Simulation summary

When diffusion of the pair of substitutional Zn and a vacancy on Ni sites along the Σ3 (111)[1-10] symmetric tilt grain boundary in CsCl-type NiAl is calculated with r2SCAN (remark: not checked against measurements), the defect formation energy at the boundary minus that of the same defect in bulk NiAl is -0.71 eV.